Calculated properties

## VAu₃ [P6₃/mmc]
MN15-L results
calculated E_gap: 0.0 eV

## C₂N₂ [Pbca], (001) biaxial strain, ε∥ = +2%, ε⊥ = 0
rev-vdW-DF2 results
calculated E_gap: 4.5 eV

## C₂ZnN₂ [I-42d]
HSE06+D3 results
calculated E_gap: 7.3 eV

## GaBN₂ [P-6m2], under 3 GPa
DSH results
calculated E_gap: 3.2 eV